DFT results

compound	case	theory	remark	result
Si(110) covered with hydrogen except at the reacting site	band of the Si-H stretch of SiH bonded to two Cl and Ge (one mode per cell) at the reacting site after the step SiHCl3(g) → SiHCl2* + Cl* (at two bonded surface atoms (bare Ge and bare Ge)), 1.3 nm² per periodic cell	rev-vdW-DF2	the product may have lower forms	mean length of the bonds involved in the stretch 1.486 Å
a-InGaZnO4 (6.9 OH/nm²)	band of the Mo-O stretch of O bonded to Ga and Mo (mixed with the Ga-O stretch of O bonded to Ga and Mo; bend of OH bonded to two Zn; one mode per cell) at the reacting site before the step O-H* + O-MoO2Cl* → (O)2MoO2* + HCl (earlier: MoO2Cl2 binds at O-H and loses Cl as HCl), 1.2 nm² per periodic cell	r²SCAN+rVV10	one small patch, and a learned potential made the glass	mean length of the bonds involved in the stretch 1.829 Å; k∥ (Cartesian, interatomic, along the bond) 25.3 eV/Å²; relative contribution of the named vibration to the band 45 %
α-cristobalite SiO2(101) with a single-silanol density of 4.9 nm⁻²	band of the Si-O stretch of OH bonded to Si (mixed with the motion of the slab's own bonds; the higher in wavenumber of 2 such; 2 modes per cell) at the reacting site after the step O-Hf(C5H5)(OH)2* + H2O → O-Hf(OH)3* + CpH (earlier: HfCp(NMe2)3 binds at O-H and loses NMe2 as HNMe2, then H2O replaces the grafted group's NMe2 with OH, releasing HNMe2 (twice)), 1.6 nm² per periodic cell	rev-vdW-DF2	the product may have lower forms	mean length of the bonds involved in the stretch 1.633 Å
bare Mo(110) surface	band of the symmetric C-H stretch of CH3 bonded to C (one mode per cell) at the reacting site after the step ZnEt2 → ZnEt* + Et*, 1.1 nm² per periodic cell	rev-vdW-DF2	the product may have lower forms	mean length of the bonds involved in the stretch 1.106 Å
Ru(0001) with a (2×2) O adlayer at quarter-monolayer coverage in hcp hollows	band of the Pt-C stretch of CH bonded to two C and Pt (mixed with the skeletal bend at CH bonded to two C and Pt; one mode per cell) at the reacting site after the step Pt(MeCp)Me3 → C9H15Pt* + H* (Pt(MeCp)Me3 dissociates at a C-H bond of the ring's methyl), 1.0 nm² per periodic cell	rev-vdW-DF2	the product may have lower forms	mean length of the bonds involved in the stretch 2.337 Å
β-Si3N4(0001) with 6.0 NH2 and 6.0 NH per nm²	band of the antisymmetric N-H stretch of hydrogen-bonded NH2 bonded to Si (one mode per cell) at the reacting site after the step N-H* + N-Hf(NH2)3* → (N)2Hf(NH2)2* + NH3 (earlier: HfCl4 binds at N-H and loses Cl as HCl, then NH3 replaces the grafted group's Cl with NH2, releasing HCl (three times)), 1.5 nm² cell	GGA-PBEsol	the product may have lower forms	mean length of the bonds involved in the stretch 1.030 Å
hydroxylated m-HfO2(-111) (2.3 terminal OH and 2.3 μ-OH per nm²)	band of the Al-C stretch of CH3 bonded to Al (mixed with the skeletal bend at Al bonded to two C and two O; rock of CH3 bonded to Al; one mode per cell) at the reacting site after the step O-H* + AlMe3 → O-AlMe2* + CH4, 1.3 nm² per periodic cell	r²SCAN+rVV10	the product may have lower forms	mean length of the bonds involved in the stretch 1.953 Å; k∥ (Cartesian, interatomic, along the bond) 12.3 eV/Å²; relative contribution of the named vibration to the band 36 %